Calculated properties

SevenNet-l3i5 (machine-learned potential) predicts that orthorhombic calcium zirconium trioxide (space group Cmcm, orthorhombic) has a formation enthalpy of -3.20 eV/atom. In the lab, CaZrO3 (perovskite, Pnma) shows a formation enthalpy of -1766.9 kJ/mol (298.15 K).

PET-OMat-S (machine-learned potential) predicts that tetragonal Zr-Nb-Mn compound ZrNb4Mn5 (space group P4/mmm, tetragonal) has a formation enthalpy of -0.13 eV/atom.

WC gives rhombohedral mercury magnesium telluride (HgMgTe2) (space group R3m, rhombohedral) (remark: doubtful: it includes the strain energy of another functional's geometry) a formation enthalpy of -0.48 eV/atom.

HSE06 hybrid DFT gives TiRuRhAl (space group F-43m) (remark: doubtful: it includes the strain energy of another functional's geometry) a formation enthalpy of -1.25 eV/atom.